We ran RPBE//rev-vdW-DF2 on the reaction Mo((CH3)3CN)(N(CH3)2)2* → Mo((CH3)3CN)(N(CH3)2)* + N(CH3)2* on Si-terminated hexagonal MoSi2(10-11) (remark: only an estimate, as no saddle converged) and found that its activation barrier from the adsorbed reactant is 0.19 eV.

We ran transition-state theory on r2SCAN+rVV10 on the reaction OctSH → C8H17S* + H* (by S-H scission; OctSH = 1-octanethiol) on bare molybdenum(110) (1.54 nm² surface unit cell, gas-phase pressure of 10 Pa) (remark: this method missed its lab check on sticking probabilities; an upper limit; no saddle was found) and found that its log10 of the reaction probability per collision (250 °C) is 0.0.